{"formula": "ZrHfO4", "sg": "Pc", "case": "rhodium-for-hafnium substitution, polar orthorhombic phase, Hf and Zr in alternate (001) planes, charge 0, spin 1/2, about C1 symmetry, nucleus: Zr with 7 O at 2.08 to 2.30 Å, 3.65 Å from the atom with the most spin", "xc": "DD-PBE0 on HSE06 geometries", "remark": "hardly checked against measurements for such a metal; the isotropic part is numerically unsure by about 3 MHz; the isotropic part lacks core polarization", "isotropic ⁹¹Zr hyperfine coupling a [MHz]": -6.73}
{"formula": "monoclinic ZrO2", "sg": "P21/c", "case": "N on O's site next to Sr on Zr's site, charge +2, spin 1/2, on the O site with 3 Zr at a mean 2.09 Å, about C1 symmetry, nucleus: Zr with 7 O at 2.01 to 2.32 Å and 1 N at 2.63 Å, 2.63 Å from the atom with the most spin", "xc": "DD-PBE0 on HSE06 geometries", "remark": "the isotropic part is numerically unsure by about 3 MHz; the isotropic part lacks core polarization", "isotropic ⁹¹Zr hyperfine coupling a [MHz]": -10.2}